Computed values

Crystal, Symmetry, Case, Method, Result
Mg4Hg, I4/m, -, r²SCAN, volume per atom 21.4 Å³/atom
BaZn2O3, Immm, -, GGA-PBEsol, ρ 6.69 g/cm^3; E_compound − E_competing phases 21 meV/atom
Bi2In4S9, P21/m, -, "r2SCAN+rVV10, quasi-harmonic to first order", "direction-averaged linear expansion coefficient αL(300 K) computed with the r2SCAN functional 9.4 10⁻⁶/K; mean linear CTE (300–1000 K, r2SCAN) 9.8 10⁻⁶/K; r2SCAN-calculated mean Grüneisen constant at 300 K 0.59; (∂P/∂T)_V at 300 K (r2SCAN) 0.96 MPa/K"
monoclinic SrNb2O6, -, -, "HSE06 with spin-orbit coupling where it matters, at 300 K", conduction-band DOS effective mass from HSE06 2.62 m_0
UIrAl (0001) surface, P-62m, slab: large, r²SCAN, adsorption energy E_ads of O at the r2SCAN level -3.012 eV
YSc3O6, P21/m, -, "HSE06 with spin-orbit coupling where it matters, at 300 K", conduction-band DOS effective mass from HSE06 1.00 m_0
antiperovskite Ca3AuN, -, -, r²SCAN, bulk modulus 60 GPa
FeO (1 0 -1) surface, C2/c, -, r2SCAN+U+rVV10, ionization energy 4.18 eV